Calculated properties

PBEsol predicts that neutral V(La) in Cu2 La1 Ni3 [No. 191] (36 atoms per supercell) has a near-Fermi-level density of states (DOS, window half-width ≈ 0.4 eV) of 0.850 states/eV per atom.
PBEsol predicts that S(Te) in Ru1 Te2 Zr6 [No. 157] (1 out of 6) has a near-Fermi-level density of states (DOS, window half-width ≈ 0.4 eV) of 0.795 states/eV per atom.
PBEsol predicts that neutral V(Tl) (10-fold site) in Sr5 Tl3 [No. 69] (32 atoms per supercell) has a near-Fermi-level density of states (DOS, window half-width ≈ 0.4 eV) of 1.112 states/eV per atom.
r2SCAN+rVV10 predicts that Bi1 Cu3 Se4 [No. 31] has a near-Fermi-level density of states (DOS, window half-width ≈ 0.4 eV) of 0.609 states/eV per atom.